* amorphous InGaZnO4 (cooled at 270 K/ps), In atom (bonded to 6 O; 3.83 Å from the defect) at an O vacancy holding one H (charge -1; as H on metal; the missing O was bonded to 1 In, 1 Ga and 2 Zn; nearest metals Zn at 1.7 Å, Zn at 1.8 Å, Ga at 1.8 Å, In at 2.6 Å and Zn at 3.3 Å): LAK on r²SCAN geometries (remark: such values missed their lab check, which had only other elements; a learned potential made the glass; it may ionize in a larger cell; metals trap two of the electrons, and in HSE06 such forms are almost never as stable as charge +1) quadrupole coupling C_Q of ¹¹⁵In -186 MHz